Computed values

Crystal; Case; Functional; Remark; Result
amorphous indium gallium zinc oxide with an atomic ratio of In:Ga:Zn = 5:1:3; "O atom (neighbours Zn at 2.01 Å (which has 4 O), In at 2.12 Å (3 O), In at 2.16 Å (5 O), In at 2.34 Å (6 O); 2.65 Å from the defect) at an O vacancy holding two H (charge 0; as two H on metals; the missing O was bonded to 3 In and 1 Ga; nearest metals Ga at 1.9 Å, In at 2.3 Å, In at 2.3 Å, In at 2.4 Å and In at 3.5 Å)"; LAK on r²SCAN geometries; "such values missed their lab check; a learned potential made the glass"; "¹⁷O NMR quadrupolar coupling parameter C_Q 3.16 MHz; asymmetry ηQ of the quadrupole coupling tensor 0.02"
chlorine–technetium neutral-atom pair in isolation; lowest-energy spin-unrestricted solution found; scalar-relativistic r²SCAN; -; "expectation value of S² at a separation of 0.6 Å 0.00; expectation value of S² at a separation of 0.7 Å 0.00; expectation value of S² at a separation of 0.8 Å 2.01; expectation value of S² at a separation of 0.9 Å 2.02; expectation value of S² at a separation of 1 Å 2.01; expectation value of S² at a separation of 1.1 Å 2.01"